{"formula": "BaSr4N2Te2", "sg": "C2/m", "xc": "hybrid DFT (HSE06)", "Debye temperature (elastic) [K]": 201.7}
{"formula": "HfSnO4", "sg": "P2/c", "xc": "DFT (r2SCAN)", "Debye temperature (elastic) [K]": 376.8}
{"formula": "BaLaPd2", "sg": "P4/mmm", "xc": "DFT (PBEsol)", "Debye temperature (elastic) [K]": 173.0}
{"formula": "orthorhombic In3GaSbAs3", "sg": "#38", "xc": "DFT (LDA)", "Debye temperature (elastic) [K]": 248.2}
{"formula": "monoclinic TiSi2O6", "sg": "#5", "xc": "PET-OMAD-S (machine-learned potential)", "Debye temperature (elastic) [K]": 377.9}
{"formula": "monoclinic Pd4AuIn", "sg": "#12", "xc": "DFT (PBEsol)", "Debye temperature (elastic) [K]": 265.8}
{"formula": "hexagonal NaLiO2", "sg": "#194", "xc": "DFT (PBEsol)", "Debye temperature (elastic) [K]": 610.2}
{"formula": "orthorhombic LaAgPt2Al2", "sg": "#66", "xc": "DFT (PBEsol)", "Debye temperature (elastic) [K]": 300.6}
{"formula": "trigonal PbCdSSe", "sg": "#156", "xc": "DFT (PBEsol)", "Debye temperature (elastic) [K]": 175.7}
{"formula": "triclinic Cd4Al3GaAs4O4", "sg": "#1", "xc": "DFT (PBEsol)", "Debye temperature (elastic) [K]": 274.4}
{"formula": "tetragonal Sr2CaAl", "sg": "#123", "xc": "DFT (PBEsol)", "Debye temperature (elastic) [K]": 226.0}
{"formula": "CsTlO2", "sg": "R3m", "xc": "DFT (PBEsol)", "Debye temperature (elastic) [K]": 208.3}
{"formula": "Tl2PbI3Cl", "sg": "Cm", "xc": "SevenNet-0 (machine-learned potential)", "remark": "doubtful: it relaxed to a cell whose proportions differ from the given one's by over 8%", "Debye temperature (elastic) [K]": 67.36}
{"formula": "MgCdZn2Se4", "sg": "P3m1", "xc": "DFT (PBEsol)", "Debye temperature (elastic) [K]": 228.7}
{"formula": "orthorhombic LiInSi2O6", "sg": "#21", "xc": "DFT (PBEsol)", "Debye temperature (elastic) [K]": 367.6}
{"formula": "tetragonal EuCa3Zn2", "sg": "#99", "xc": "DFT (PBEsol)", "Debye temperature (elastic) [K]": 235.6}